Calculated properties

Compound & System & Method & Remark & E_B(Ta 4f7/2) − E_B(substrate Ta 4f7/2) [eV] & ΔBE_initial(Ta 4f7/2) vs. substrate peak [eV] & ΔBE_final(Ta 4f7/2) vs. substrate peak [eV] \\
\hline
distorted form of the adsorbate-free c-TaN(100) surface & surface Ta atom (bonded to 5 N, and to Ga of the adsorbate; 0.7 Å below the adsorbate-free surface's top heavy atom) beside reacted GaCl3 (split into Cl2Ga (on Ta) and Cl (on Ta)), surface concentration Γ = 0.65 nm⁻² & r2SCAN ΔSCF on r2SCAN+rVV10 geometries & its lab check passed, but had no case like this; the thin slab distorts; the surface is metastable, as it has a lower form; the slab is probably too thin, so it may be 0.4 eV off; other products may be lower & -0.34 & -0.44 & 0.10 \\